Simulation summary

| Crystal | Space group | System | Functional | Remark | net spin moment [Bohr magnetons per atom] |
|---|---|---|---|---|---|
| cubic CrRuIrGa | F4̄3m | - | OFR2 | not the ground state | 0.51 |
| monoclinic V₃Se₄ | C2/m | - | PBEsol | - | 0.27 |
| BaMnFeAs2 | I-4m2 | (100) surface, 5.9 Å film | HSE06 | - | 1.32 |
| trigonal manganese disulphide | P3̄m1 | isolated sheet, 1-layer | r2SCAN+rVV10 | - | 1.00 |
| tetragonal VCr₄Al | P4/mmm | - | LDA | - | 0.00 |
| D019 WCo3 | P63/mmc | - | LDA | - | 0.16 |
| cubic MnPd₂Sn (110) | Fm3̄m | film thickness 6.7 Å | r2SCAN+rVV10 | - | 1.16 |
| Ti6Co5Cu | Immm | (001) surface, 6.3 Å film | r2SCAN | doubtful | 0.01 |
| Fe3Pt2Ni | P4/mmm | (101) surface, 10.3 Å film | PBEsol | - | 1.67 |
| tetragonal MnCo₅ | P4/mmm | - | HSE03 | doubtful | 2.14 |
| tetragonal GdScGe (100) | I4/mmm | film thickness 4.2 Å | PBEsol | - | 2.66 |
| tetragonal Fe₅Pt₄Pd | P4/mmm | - | HSE03 | - | 1.83 |